{"compound": "AlNbO4", "space_group": "Cmmm", "system": "ε = +3% along [001], all other strain components zero", "method": "LDA", "lowest zone-centre optic mode frequency (negative when imaginary) [1/cm]": -104.3, "mean high-frequency relative permittivity": 5.171, "mean long-wavelength refractive index": 2.274}
{"compound": "Pd6GeSi2", "space_group": "P-62m", "system": "+1% isotropic strain within the (0001) plane", "method": "r²SCAN", "remark": "doubtful", "E_strain [meV per atom]": 0.786}
{"compound": "Li2PbHfSe4", "space_group": "Pmm2", "system": "at 3 GPa", "method": "LDA", "mean atomic volume [Å3/atom]": 20.9}
{"compound": "PtAuSn8", "space_group": "C222", "system": "-2.4% isotropic strain within the (010) plane", "method": "PET-OMAD-S (machine-learned potential)", "mean atomic volume [Å3/atom]": 23.5}
{"compound": "SbPS4", "space_group": "P3m1", "method": "LDA", "remark": "doubtful: it includes the strain energy of another functional's geometry", "enthalpy of formation [eV/atom]": -0.15}
{"compound": "Sc2GeHfO6", "space_group": "R-3", "system": "at 3 GPa", "method": "r2SCAN+rVV10", "mean atomic volume [Å3/atom]": 12.9}
{"compound": "gamma TiAl", "system": "-1.2% isotropic strain within the (100) plane", "method": "MACE-MPA-0 (machine-learned potential)", "remark": "without LO-TO splitting", "top zone-centre optical mode [1/cm]": 290}
{"compound": "PbGe3Se4", "space_group": "Cm", "method": "PBEsol", "mean atomic volume [Å3/atom]": 23.7}